LC-ωPBE-D3(BJ)/SMD//B3LYP-D4 predicts that the reaction of H3PO4 with AlF2(H2O)–OAl(OH)2(H2O) (model compound for Al2O3) that cleaves the Al–O linkage in aqueous solution (3 additional explicit waters, etchant concentration 1 mol/L, via initial coordination of the entering group to the metal) (remark: this method missed its lab check; includes the metal's uptake of water; the metal may hold too few waters; forms with a further bridge, which can be much lower, were left out) has a free energy of the pre-reaction complex with respect to the isolated reactants at 25 °C of -12.1 kJ/mol, an activation free energy from the separated reactants to the first transition state (Al–O bond formation) at 25 °C of -0.1 kJ/mol, a ΔG of the intermediate vs. separated reactants (bond intact, new ligand other than H2O on the metal, 25 °C) of -44.4 kJ/mol, a Gibbs energy at 25 °C of the second transition state, where the aluminum–oxygen bond breaks, referenced to infinitely separated reactants of -9.2 kJ/mol and a relative Gibbs energy of the post-reaction complex (25 °C, separated reactants as zero) of -32.9 kJ/mol.
ωB97M-V/C-PCM//B3LYP-D4 gives the wet-etch step in which aqueous HF cleaves the Si-H bond of SiGe (modeled as the cluster SiH(GeH3)2-H) (1 M etchant, 3 more waters treated explicitly, associative channel) (remark: this method missed its lab check) a free energy of the pre-reaction complex with respect to the isolated reactants at 25 °C of 45.6 kJ/mol, a ΔG(INT) vs. separated reactants (adduct, 25 °C) of 92.2 kJ/mol, a Gibbs energy change from the separated reactants to transition state 2 (Si–H bond scission accompanied by hydrogen transfer) at 25 °C of 99.4 kJ/mol and a relative Gibbs energy of the post-reaction complex (25 °C, separated reactants as zero) of -31.9 kJ/mol.